Simulation summary

DFT-r2SCAN run on BaMgZn3 (P42/mmc) finished: states at the Fermi level per eV per atom of its element (Ba 5d) = 1.20, states at the Fermi level per eV per atom of its element (Zn 3d) = 0.005
DFT-r2SCAN run on Sr2PdSi2 (C2/m) finished: resistivity times mean free path along worst axis = 105 ×10⁻¹⁶ Ω m²
DFT-r2SCAN run on Ba2Al3Ge (Pmm2) finished: bulk modulus = 43 GPa
r2SCAN+rVV10 run on Ca5SnSe6 (C2/m) finished: bulk modulus = 54 GPa
DFT-r2SCAN run on Ti6Co2Rh (Immm) finished: electrons per atom (filled shells, Ti 3d) = 2.9, band centre from the Fermi level (filled shells, Ti 3d) = -1.74 eV, electrons per atom (filled shells, Co 3d) = 7.9, band centre from the Fermi level (filled shells, Co 3d) = -2.28 eV, electrons per atom (filled shells, Rh 4d) = 8.3, band centre from the Fermi level (filled shells, Rh 4d) = -3.42 eV
r2SCAN+rVV10 run on Hg2MnTe3 (P3m1) finished: hole mass (in the ab plane) = 0.38 m_e, hole mass (along c) = 2.1 m_e
DFT-r2SCAN run on CrPa4O10 (P-1) finished: mean Bader basin volume (Cr) = 10.8 Å³, mean Bader basin volume (Pa) = 15.6 Å³, mean Bader basin volume (O) = 12.3 Å³
DFT-r2SCAN run on MoMn3Ga2C2 (P3m1) finished: field gradient Vzz (Mo) = 2.09 ×10²¹ V/m², field gradient's asymmetry (Mo) = 0.00, quadrupole coupling size (Mo) = 1.11 MHz, highest NQR line (Mo) = 0.334 MHz
r2SCAN+rVV10 shifted to the HSE06 gap run on CaAg2SnS4 (I-42m) finished: refractive index at long wavelengths = 2.36, electronic permittivity = 5.58, refractive index at 589 nm = 2.66, birefringence at long wavelengths = 0.022, birefringence at 589 nm = 0.061, onset of direct absorption at 1 per μm = 2.13 eV
r2SCAN+rVV10 run on ordered Rb0.5K0.25Na0.25Br (P2/m) finished: distance to the next valence band = 0.00 eV
DFT-r2SCAN run on WMn4Ru (F-43m) finished: log moment slope with log volume = 2.49, hydrostatic bulk modulus = 182 GPa
DFT-HSE06 run on Mo3Ga8 (C2/m) finished: calculated band gap = 0.00 eV
DFT-r2SCAN run on EuAlTeO6 (P312) finished: mean Bader basin volume (Eu) = 15.6 Å³, mean Bader basin volume (Al) = 3.2 Å³, mean Bader basin volume (Te) = 8.3 Å³, mean Bader basin volume (O) = 13.9 Å³
DFT-r2SCAN run on ordered Ba0.5Sr0.5ZnSn0.5Si0.5 (P3m1) finished: volume = 27.7 Å³/atom
DFT-r2SCAN run on Sc2ZnIn2 (Amm2) finished: absorption of a small sphere in water (400 to 700 nm) = 15 μm²/μm³, absorption of a small sphere in water (700 to 1350 nm) = 6.3 μm²/μm³
DFT-HSE06 run on GeSi2S6 (C2/c) finished: calculated band gap = 2.77 eV